compound	space group	case	expt.	method	remark	calculated band gap E_g [eV]
ZrWO5	Pmm2	at 5 GPa	-	HSE06@PBE	-	2.6
W2MoO9	Cmmm	+2.25% shear strain between [001] and [010]	-	PBE	-	0.3
SnGe2C3	Cc	P1 order	-	HSE06@PBE	-	2.2
Cu4SbAs	P4mm	-	-	AM05	-	0.0
rhombohedral strontium titanate	R3m, #160	constrained to the BaTiO3 lattice	unstrained SrTiO3 (perovskite, Pm-3m): band gap = 3.3 eV	GW (G₀W₀@PBE)	-	4.2
MgTiO3	Pm-3m	-	MgTiO3 (R-3): band gap = 3.7 eV (298 K)	LDA (VWN)	-	1.6
CaTeO3	P21/m	-	-	r2SCANh	-	3.9
monoclinic Sn4CuAu3	C2/m, #12	(001) in-plane biaxial strain of -1%	-	PBEsol	-	0.0
orthorhombic WSnO5	Pmn21, #31	(001) in-plane biaxial strain of -3%	-	vdW-DF2	-	0.5
rhombohedral HfSiC2	R3m, #160	+2.25% shear, axes [11-20] and [1-100]	-	HSE06@PBE	doubtful: the k-points may have missed a band edge, or a crossing of bands	2.0
trigonal Al10WNb	P312, #149	(0001) in-plane biaxial strain of +0.75%	-	PBEsol	-	0.0
Na2La2Ti3O10	I4/mmm	+1.5% biaxial strain in the (001) plane	unstrained Na2La2Ti3O10 (I4/mmm): band gap = 3.5 eV (powder)	PBEsol	-	2.0